{"compound": "the gas-phase dissociative ionization e⁻ + RhMeF2 → RhF2⁺ + CH3 + 2 e⁻", "method": "r²SCAN-D4//ωB97X-D3(BJ)", "remark": "not checked against measurements", "thermochemical threshold energy at 0 K [eV]": 12.58}
{"compound": "reaction Nb(SiH3)F4(g) + e⁻ → NbF4(g) + SiH3⁻(g)", "method": "r²SCAN-D4//ωB97X-D3(BJ)", "remark": "not checked against measurements", "thermochemical threshold energy at 0 K [eV]": 0.52}
{"compound": "dissociative electron ionisation of an isolated B2Br4 molecule giving neutral BBr2BBr, Br⁺ and 2 outgoing electrons", "system": "parent molecule: diboron tetrabromide", "method": "CCSD(T)//ωB97X-D3(BJ)", "remark": "not checked against measurements", "thermochemical threshold energy at 0 K [eV]": 15.59}
{"compound": "gas-phase dipolar dissociation SiF3(NiPr2) + e⁻ → SiF3⁻ + NiPr2⁺ (rearranged) + e⁻", "method": "B2GP-PLYP-D3(BJ)//ωB97X-D3(BJ)", "remark": "not checked against measurements", "thermochemical threshold energy at 0 K [eV]": 7.24}